Calculated properties

TiAs in P2_13, No. 198, (001)-oriented surface, 12.5 Å thick by r²SCAN-L → workfunction 4.25 eV